| formula | space group | system | method | work function [eV] |
|---|---|---|---|---|
| TiW2(11-20) surface | P-3m1 | 6.7-Å-thick slab | PBEsol | 4.80 |